DFT results

| formula | symmetry | functional | result |
|---|---|---|---|
| Cr3Te2S2 | C2/m | DFT (r2SCAN) | electrons per atom (filled shells, Cr 3d) 4.8; band centre from the Fermi level (filled shells, Cr 3d) -2.67 eV; electrons per atom (filled shells, Te 5s) 1.8; band centre from the Fermi level (filled shells, Te 5s) -11.77 eV; electrons per atom (filled shells, Te 5p) 4.5; band centre from the Fermi level (filled shells, Te 5p) -3.34 eV |
| La$_8$P$_3$Te$_4$Se | R$\bar{3}$m | r2SCAN+rVV10 | electrons per atom (filled shells, La 5d) 2.1; electrons per atom (filled shells, La 4f) 0.2; band centre from the Fermi level (filled shells, La 4f) -2.30 eV; electrons per atom (filled shells, P 3p) 3.8; band centre from the Fermi level (filled shells, P 3p) -2.70 eV; electrons per atom (filled shells, Te 5s) 1.6 |